Simulation summary

formula, space group, case, theory, result
MnV2O5, #63, -, r2SCAN+U, calculated E_g^dir 1.06 eV
potassium hydride (KH), #225, (110) slab, DFT-r2SCAN, surface energy 0.27 J m⁻²